Simulation summary

LiMgPtSb [F-43m], (110) surface, 6.9 Å film / PBEsol / average DOS within approximately ±0.2 eV of the Fermi level 0.253 states/eV per atom
Pt5 Ta1, (110) surface slab, roughly 14 Å in thickness, a {311} face of the cubic parent, outermost platinum substituted with rhodium / PBEsol / average DOS within approximately ±0.2 eV of the Fermi level 0.914 states/eV per atom
tetragonal N4 Nb1 Ta2 Zr1(110) surface [P4mm], 4.4 Å thick film / r2SCAN / average DOS within approximately ±0.2 eV of the Fermi level 0.511 states/eV per atom
MgZr4Zn [P4/mmm], (110) surface, 8.9 Å film / LDA / average DOS within approximately ±0.2 eV of the Fermi level 1.419 states/eV per atom
VMo3 [Fm-3m], (110) surface, 4.4 Å film / r2SCAN / average DOS within approximately ±0.2 eV of the Fermi level 1.187 states/eV per atom
tetragonal Cu1 Ge2 La1 Ni1(100) surface [P4/nmm], 8.4 Å thick film / HSE06 / average DOS within approximately ±0.2 eV of the Fermi level 0.451 states/eV per atom
tetragonal Fe1 Nb1 Ni2(100) surface [I4/mmm], 7.2 Å thick film / PBEsol / average DOS within approximately ±0.2 eV of the Fermi level 0.976 states/eV per atom / spin polarization ratio near the Fermi energy -28.52 % / max. atomic spin moment m_s 2.794 μ_B
cubic Ba1 Ga1 Pt1(001) surface [P213], 13.6 Å thick film / PBEsol / average DOS within approximately ±0.2 eV of the Fermi level 0.590 states/eV per atom